First-principles data

NbTa14Zr (Cmmm, No. 65); r2SCAN; enthalpy of formation 0.04 eV/atom
sodium orthonitrate (Pbca, No. 61); HSE06; calculated Eg^dir 5.91 eV; calculated E_gap with SO coupling 5.91 eV
ZrCuBa2Se5 (Cmc21, No. 36); r2SCAN+rVV10; electric field gradient Vzz at Cu -2.66 ×10²¹ V/m²; EFG asymmetry (Cu) 0.28; Cu quadrupolar coupling constant CQ (absolute value) 14.1 MHz; Cu NQR frequency ν_NQR (highest line) 7.16 MHz; electric field gradient Vzz at Zr -5.98 ×10²¹ V/m²; EFG asymmetry (Zr) 0.35
Ba2Pd5Sb (I4mm); r2SCAN; small-sphere absorption in water over the 400–700 nm range 19 μm²/μm³; small-sphere absorption in water over the 700–1350 nm range 5.2 μm²/μm³